{"compound": "zincite (ZnO)", "system": "Cu–Na defect pair (Cu_Zn–Na_Zn), charge 0, spin 1, about Cs symmetry, nucleus: Cu with 4 O at 1.84 to 1.93 Å, part of the defect and with the most spin", "method": "PBEsol on HSE06 geometries", "remark": "not checked against measurements", "copper-63 quadrupolar coupling constant [MHz]": 36.2}